[PET-MAD-S 1.6 (machine-learned potential)] (112̄0) SrAl₂H₂ surface (P3̄m1, #164), 9.0-Å-thick slab: γ_surf = 1.02 J/m^2